B3LYP-D4/C-PCM with no outer waters predicts that aqueous [WO2F3(H2O)]⁻ (distorted octahedral, singlet) has a shortest bond length from W to F of 1.932 Å, a longest bond length from W to F of 1.999 Å, a shortest bond length from W to oxo of 1.732 Å, a longest bond length from W to oxo of 1.746 Å and a bond length from W to water of 2.368 Å.
B3LYP-D4/C-PCM with no outer waters predicts that [WF5(OH)](aq) (octahedral, singlet) has a shortest bond length from W to F of 1.871 Å, a longest bond length from W to F of 1.891 Å and a bond length from W to hydroxide of 1.790 Å.
B3LYP-D4/C-PCM with no outer waters predicts that [WF5(H2O)](aq) (octahedral, doublet) has a shortest bond length from W to F of 1.865 Å, a longest bond length from W to F of 1.923 Å and a bond length from W to water of 2.079 Å.
B3LYP-D4/C-PCM with no outer waters gives aqueous [WOF5]⁻ (octahedral, singlet) a shortest bond length from W to F of 1.898 Å, a longest bond length from W to F of 1.995 Å and a bond length from W to oxo of 1.717 Å.